HSE06 predicts that a vacant oxygen site near the boundary between amorphous Al2O3 and the (-201) face of β-phase Ga2O3 (0.8 Å into the β-Ga2O3 from interface 2, at a site bonded to 3 Ga) (remark: one site in one model; a metastable level; this method missed its lab check) has a transition level above valence band of β-Ga2O3 (+1/0) of 2.71 eV, a transition level below conduction band of β-Ga2O3 (+1/0) of 1.48 eV, a transition level above valence band of amorphous Al2O3 (+1/0) of 2.00 eV and a transition level below conduction band of amorphous Al2O3 (+1/0) of 3.44 eV.